According to HSE06, SnPb₄Se₃Te₂ [I4mm] (-1% biaxial strain parallel to (001)) has a computed band gap of 0.63 eV.

According to PBEsol+SOC, Ti₅Co₆Ta [Cmmm] (at p = 10 GPa) has a computed band gap of 0.00 eV.

According to SCAN, GaBSb₂ [P-4m2] has a computed band gap of 0.00 eV.

At the r2SCAN+rVV10 level, Ti3MoAl2 [P-3m1] (-0.75% uniaxial strain along [0001]) shows a computed band gap of 0.00 eV.

At the DD-RSH-CAM level, C₁₀H₁₀Cl₂HgN₆O₂ [P-1] (at p = 0.5 GPa) shows a computed band gap of 5.81 eV.

At the LAK level, La₂As₄O₈BrCl [I4/mmm] (at the lattice parameters of La₂Sb₄O₈BrCl) shows a computed band gap of 0.53 eV.

At the HSE12 level, Pt₂Ag₃NiIr [Cm] (at the lattice parameters of IrNiCu₂Ag₃) shows a computed band gap of 0.00 eV.

At the HSE06 level, Cu₃Au₄Pt [Pmmm] (at the lattice parameters of NiAu₄Cu₃) shows a computed band gap of 0.00 eV.

According to PBEsol+SOC, SnPt₄U [F-43m] has a computed band gap of 0.00 eV.

According to PBEsol, La2Pd4GaAl3 [P-4m2] (-2.4% uniaxial strain along [001]) has a computed band gap of 0.00 eV.

According to HSE06+D3(BJ), C6H14N4O4Te2 [P-1] (at 2 GPa) has a computed band gap of 2.39 eV.

According to PBEsol+DMFT, SrMnZnAs [P4/nmm] has a computed band gap of 0.00 eV.